Compound  Space group  Case  Functional  Remark  Result
K₃BAsP  Cc, #9  -  r2SCAN  doubtful  electron effective mass 0.69 m_0
silver lanthanum molybdate (LaAgMo₂O₈)  I4̄, #82  +3% biaxial strain in the (001) plane  PBEsol  -  E(ε) − E(0) 9.333 meV per atom; mean in-plane stress σ_∥ (positive = tensile) 3.421 GPa